{"formula": "monoclinic InGa₂Te₃", "sg": "C2/m", "xc": "strained cells' levels (r2SCAN, without spin-orbit coupling)", "deformation potential Ξ of the conduction band [eV]": 2.3}
{"formula": "tetragonal Ag₂CdGeSe₄", "sg": "I-4", "case": "temperature: 600, bands: hse06, carriers: electrons, doping: 19", "xc": "strained cells' levels (r2SCAN, without spin-orbit coupling)", "deformation potential Ξ of the conduction band [eV]": 4.5}
{"formula": "LiGaTeS", "sg": "I212121", "xc": "strained cells' levels (r2SCAN, without spin-orbit coupling)", "deformation potential Ξ of the conduction band [eV]": 1.9}
{"formula": "tetragonal ordered Hg₀.₅Cd₀.₅Te", "sg": "P-4m2", "xc": "strained cells' levels (r2SCAN, without spin-orbit coupling)", "deformation potential Ξ of the conduction band [eV]": 5.5}
{"formula": "Mg3CdO4", "sg": "Pmn21", "xc": "strained cells' levels (r2SCAN, without spin-orbit coupling)", "deformation potential Ξ of the conduction band [eV]": 1.7}
{"formula": "monoclinic ordered ZnGeAs₀.₅P₁.₅", "sg": "C2", "xc": "strained cells' levels (r2SCAN, without spin-orbit coupling)", "deformation potential Ξ of the conduction band [eV]": 3.4}
{"formula": "monoclinic La₃CuO₆", "sg": "P2/m", "xc": "strained cells' levels (r2SCAN, without spin-orbit coupling)", "deformation potential Ξ of the conduction band [eV]": 0.7}
{"formula": "CaMgS2", "sg": "R-3m", "xc": "strained cells' levels (r2SCAN, without spin-orbit coupling)", "deformation potential Ξ of the conduction band [eV]": 3.9}
{"formula": "Ca9Sn3O2", "sg": "P-3m1", "xc": "strained cells' levels (r2SCAN, without spin-orbit coupling)", "deformation potential Ξ of the conduction band [eV]": 2.8}
{"formula": "CsTlTe5", "sg": "Cmcm", "xc": "strained cells' levels (r2SCAN, without spin-orbit coupling)", "deformation potential Ξ of the conduction band [eV]": 1.9}
{"formula": "LaIn3S6", "sg": "P21/m", "xc": "strained cells' levels (r2SCAN, without spin-orbit coupling)", "deformation potential Ξ of the conduction band [eV]": 4.5}
{"formula": "ZrCuSiAs-type LaZnAsO", "sg": "P4/nmm", "case": "temperature: 300, bands: hse06, carriers: electrons, doping: 19", "xc": "strained cells' levels (r2SCAN, without spin-orbit coupling)", "deformation potential Ξ of the conduction band [eV]": 3.3}
{"formula": "orthorhombic ZrSnO₄", "sg": "Cmmm", "xc": "strained cells' levels (r2SCAN, without spin-orbit coupling)", "deformation potential Ξ of the conduction band [eV]": 5.0}
{"formula": "tetragonal K₂BeSnTe₄", "sg": "I-42m", "xc": "strained cells' levels (r2SCAN, without spin-orbit coupling)", "deformation potential Ξ of the conduction band [eV]": 1.1}
{"formula": "rhombohedral LaWN₃", "xc": "strained cells' levels (r2SCAN, without spin-orbit coupling)", "deformation potential Ξ of the conduction band [eV]": 5.2}
{"formula": "tetragonal AgZnGaS₃", "sg": "I-42d", "case": "temperature: 600, bands: hse06, carriers: electrons, doping: 19", "xc": "strained cells' levels (r2SCAN, without spin-orbit coupling)", "deformation potential Ξ of the conduction band [eV]": 6.1}
{"formula": "orthorhombic Ba₂ZnAs₂", "sg": "Ibam", "xc": "strained cells' levels (r2SCAN, without spin-orbit coupling)", "deformation potential Ξ of the conduction band [eV]": 2.4}
{"formula": "hexagonal YGaO3", "sg": "P63cm", "xc": "strained cells' levels (r2SCAN, without spin-orbit coupling)", "deformation potential Ξ of the conduction band [eV]": 4.3}
{"formula": "monoclinic BaIn₂As₂", "sg": "P2/m", "xc": "strained cells' levels (r2SCAN, without spin-orbit coupling)", "deformation potential Ξ of the conduction band [eV]": 3.2}
{"formula": "orthorhombic KAlSb₄", "sg": "Pnma", "xc": "strained cells' levels (r2SCAN, without spin-orbit coupling)", "deformation potential Ξ of the conduction band [eV]": 3.8}
{"formula": "orthorhombic KCuS", "sg": "Pnma", "xc": "strained cells' levels (r2SCAN, without spin-orbit coupling)", "deformation potential Ξ of the conduction band [eV]": 1.7}
{"formula": "trigonal SrBi₂O₆", "sg": "P-31m", "xc": "strained cells' levels (r2SCAN, without spin-orbit coupling)", "deformation potential Ξ of the conduction band [eV]": 4.3}
{"formula": "monoclinic ordered CdSiAs₀.₅P₁.₅", "sg": "C2", "xc": "strained cells' levels (r2SCAN, without spin-orbit coupling)", "deformation potential Ξ of the conduction band [eV]": 1.6}
{"formula": "Be4Te3Se", "sg": "I-42m", "case": "temperature: 900, bands: hse06, carriers: electrons, doping: 19", "xc": "strained cells' levels (r2SCAN, without spin-orbit coupling)", "deformation potential Ξ of the conduction band [eV]": 2.5}
{"formula": "CIPS (CuInP₂S₆)", "xc": "strained cells' levels (r2SCAN, without spin-orbit coupling)", "deformation potential Ξ of the conduction band [eV]": 3.9}
{"formula": "MgZn4Te5", "sg": "I-4", "case": "temperature: 600, bands: hse06, carriers: electrons, doping: 19", "xc": "strained cells' levels (r2SCAN, without spin-orbit coupling)", "deformation potential Ξ of the conduction band [eV]": 6.6}
{"formula": "orthorhombic AgMg₂InSe₄", "sg": "Pmn2₁", "case": "temperature: 600, bands: hse06, carriers: electrons, doping: 19", "xc": "strained cells' levels (r2SCAN, without spin-orbit coupling)", "deformation potential Ξ of the conduction band [eV]": 3.3}
{"formula": "monoclinic CaGeTe₂", "sg": "Pm", "xc": "strained cells' levels (r2SCAN, without spin-orbit coupling)", "deformation potential Ξ of the conduction band [eV]": 2.5}
{"formula": "In7AlP8", "sg": "F-43m", "xc": "strained cells' levels (r2SCAN, without spin-orbit coupling)", "deformation potential Ξ of the conduction band [eV]": 6.4}
{"formula": "chalcopyrite MgSiP₂", "xc": "strained cells' levels (r2SCAN, without spin-orbit coupling)", "deformation potential Ξ of the conduction band [eV]": 3.9}
{"formula": "tetragonal ZnBeSe₂", "sg": "I-42d", "xc": "strained cells' levels (r2SCAN, without spin-orbit coupling)", "deformation potential Ξ of the conduction band [eV]": 5.1}
{"formula": "rhombohedral Mg₂GaSbO₆", "sg": "R3", "xc": "strained cells' levels (r2SCAN, without spin-orbit coupling)", "deformation potential Ξ of the conduction band [eV]": 7.2}